Calculated properties

[rev-vdW-DF2] cubic ZrFe4Pd (F-43m, No. 216): magnetic moment = 1.31 μB/atom
[LDA] orthorhombic MgVO3 (Cmcm, No. 63), -0.8% biaxial strain in the (100) plane: magnetic moment = 0.20 μB/atom
[r²SCAN] tetragonal MnFe2CuN (P4/mmm, No. 123): magnetic moment = 1.76 μB/atom
[LDA] FeNiP (P-62m): magnetic moment = 0.40 μB/atom
[r²SCAN+SOC] NbVRh4Sn2 (Cmmm) (remark: not the ground state): magnetic moment = 0.28 μB/atom
[MS-B86bl] monoclinic VMn2 (C2/m, No. 12) (remark: doubtful): magnetic moment = 1.38 μB/atom
[r²SCAN] tetragonal CaZrCo2 (P4/mmm, No. 123): magnetic moment = 0.27 μB/atom
[AM05] tetragonal Mn2GaSi (P4/mmm, No. 123), on the lattice of Mn2AlSi: magnetic moment = 0.62 μB/atom
[PBEsol+SOC] rhombohedral BiFeO3 (R3c), -3% biaxial strain in the (0001) plane: magnetic moment = 0.00 μB/atom [experiment: BiFeO3 (perovskite): saturation moment per atom = 0.01 μB (in a saturating field, 5 K, weak ferromagnetism of canted antiferromagnet, epitaxial film, SQUID magnetometry)]
[GGA-PBEsol] monoclinic CsVS2 (C2/c, No. 15), -3% uniaxial strain along [010]: magnetic moment = 0.09 μB/atom
[PBEsol+U] orthorhombic Mg2NiO3 (Immm, No. 71): magnetic moment = 0.00 μB/atom
[GGA-PBEsol] orthorhombic MnPt2 (Immm, No. 71), on the lattice of VPt2: magnetic moment = 1.10 μB/atom
[GGA-PBEsol] rhombohedral MnRu2Sn (R-3m, No. 166): magnetic moment = 0.00 μB/atom
[PBEsol+U+SOC] β-cobalt pyroarsenate (C2/m, No. 12), at 10 GPa: magnetic moment = 0.54 μB/atom
[r²SCAN+rVV10] rhombohedral BiCrF6 (R-3, No. 148): magnetic moment = 0.38 μB/atom
[HSE06] L10 NiFe (P4/mmm, No. 123), +1.2% shear strain between [001] and [100] (remark: doubtful: it relaxed to a cell whose proportions differ from the given one's by over 8%): magnetic moment = 2.06 μB/atom [experiment: unstrained Fe0.5Ni0.5 (alloy, Fm-3m): saturation moment per atom = 1.56 μB (single crystal, 300 K, disordered, volume magnetization)]